First-principles data

compound & case & method & Wiberg bond index between Cr and the ligand's sulphuryl O & WBI(Cr–OH₂) \\
\hline
Cr(SO$_4$)$_2$(H$_2$O)$_4$⁻ (aq) & octahedral, quartet, ligand bound by 2 sulfuryl O; ligand, in any protonation state: sulfate & ωB97M-V/SMD//B3LYP-D4 with no outer waters & 0.44 & 0.35 \\